First-principles data

| crystal | space group | system | method | remark | ³¹P isotropic hyperfine interaction a_iso [MHz] | axial hyperfine parameter b of phosphorus-31 (with A∥ = a + 2b) [MHz] |
|---|---|---|---|---|---|---|
| zinc-blende GaP | F-43m, cubic | phosphorus-on-gallium antisite (P_Ga), charge +1, spin 1/2, about C3v symmetry, nucleus: P with 4 P at 2.25 to 2.57 Å, part of the defect, 2.57 Å from the atom with the most spin | DD-PBE0 on HSE06 geometries | the isotropic part lacks core polarization | 2250 | 25.1 |